r2SCAN run on a-InGaZnO4 (cooling rate 3 K/ps), O atom (bonded to 2 In, 1 Ga and 1 Zn; 2.70 Å from the defect) at an O vacancy holding one H (charge -1; as H on metal; the missing O was bonded to 2 Ga and 2 Zn; nearest metals Zn at 1.3 Å, Zn at 1.6 Å, Ga at 2.3 Å, In at 2.8 Å and Ga at 3.2 Å) (remark: not checked against measurements; a learned potential made the glass; it may ionize in a larger cell; metals trap two of the electrons, and in HSE06 such forms are almost never as stable as charge +1; without the cell's charged background, about 0.2 eV higher per unit of positive charge; with the core hole its sign may differ) finished: initial-state O 1s core-level binding energy shift relative to the O average in the defect-free film = 0.01 eV, initial-state oxygen 1s core-electron binding energy minus that of the same atom without the defect = 0.04 eV